Calculations on a surface Hf atom (bonded to 6 O, and to C of the adsorbate; 1.3 Å below the adsorbate-free surface's top heavy atom) beside intact adsorbed hexafluorobutadiene on bare monoclinic-phase HfO2 (-111) substrate (coverage 0.76 per nm²) with HSE06 ΔSCF on r2SCAN+rVV10 geometries (remark: its lab check passed, but had no case like this; at best metastable, as a reacted form is lower; less sure for a transition metal in a compound) yield a hafnium 4f7/2 core-electron binding energy shift (ΔCEBE) from the same level in the substrate of -0.31 eV.